1. NaCl-type CdSe: GGA-PBEsol length of lattice vector a 5.627 angstrom, density ρ 7.133 g/cm^3, mean nearest-neighbour (NN) spacing 2.814 angstrom, shortest Cd–neighbor distance in the first coordination shell 2.814 angstrom, largest Cd–ligand distance in the first coordination shell 2.814 angstrom [experimental value: CdSe (cadmoselite, wurtzite type, P63mc): density = 5.66 g/cm³ (X-ray density)]